Simulation summary

PBEsol on r2SCAN+rVV10 geometries gives a substrate-free HfO₂ film with a thickness of 6 cation layers, cut parallel to the (010) plane of the polar Pca21 crystal (polar axis c, 2×1 cell, bare, doped with 2 Y for Hf and 1 O vacancy per 53 Å² cell, dopants in the second cation layer at the face with the higher vacuum level before doping) (remark: not checked against measurements) a solution energy (taking up bixbyite Y2O3 and giving off monoclinic HfO2) of -0.219 eV per Y and a change on doping in the vacuum-level step (face with the higher vacuum level before doping minus face with the lower vacuum level before doping) of -0.44 eV.

LDA on r2SCAN+rVV10 geometries gives an unsupported 6-cation-layer slab model of the rutile (P42/mnm) TiO₂ (110) surface (unpassivated slab, 2×1 in-plane supercell, 1 Y in place of Ti and 1 H interstitial per 38 Å², dopants in the outermost cation plane) (remark: not checked against measurements) a solution energy (taking up bixbyite Y2O3 and H2O and giving off rutile TiO2) of -0.298 eV per Y and a change on doping in the vacuum-level step (face near the dopants minus far face) of -1.21 eV.

r2SCAN+rVV10 gives a substrate-free Hf₀.₅Zr₀.₅O₂ film with a thickness of 6 cation layers, cut parallel to the (100) plane of the polar Pca21 crystal (polar axis c, Hf and Zr in alternate planes, 1×2 cell, bare, doped with 1 Y for Hf and 1 interstitial H per 51 Å² cell, dopants in the middle layers) (remark: not checked against measurements; the doped film is only metastable) a solution energy (taking up bixbyite Y2O3 and H2O and giving off monoclinic HfO2) of 0.191 eV per Y.